monoclinic HfO2 (P2_1/c), complex formed by a N-for-O substitution and a Sr-for-Hf substitution, in its lowest form at each charge / DFT-HSE06 (remark: the supercell may bias an open shell's anisotropy; not checked against measurements) / slope of the formation energy with tensile biaxial strain in the (001) plane (charge +2, Fermi level at the valence band top): -201 meV/% / slope of the formation energy with tensile strain under uniaxial stress along [100] (charge +2, Fermi level at the valence band top): -29 meV/%